Crystal	Case	Functional	Remark	Ti 2p3/2 core-level binding energy relative to E_F (calibrated against one experimental peak) [eV]
clean TiN(100)	surface Ti atom (bonded to 5 N, and to C of the adsorbate; 0.1 Å above the adsorbate-free surface's top heavy atom) beside the adsorbed product of the step AlMe2(OiPr) → AlMe(OiPr)* + Me*, adsorbate coverage of 0.86 per nm²	PBEsol ΔSCF on r2SCAN+rVV10 geometries	its lab check passed, but had no case like this; the program warned about the relaxation's electronic state; its calibration, in a metal, may not carry over; the product may have lower forms	454.95
pristine C54 TiSi2(001)	surface Ti atom (bonded to 8 Si, and to Cl of the adsorbate; 0.1 Å above the adsorbate-free surface's top heavy atom; one of 3 alike) beside reacted WCl6 (split into Cl3W (on Si and Ti) and 3 × Cl (on Ti)), adsorbate coverage of 0.64 per nm²	r2SCAN ΔSCF on r2SCAN+rVV10 geometries	its lab check passed, but had no case like this; the thin slab distorts; the surface is metastable, as it has a lower form; its calibration, in a metal, may not carry over; other products may be lower	454.25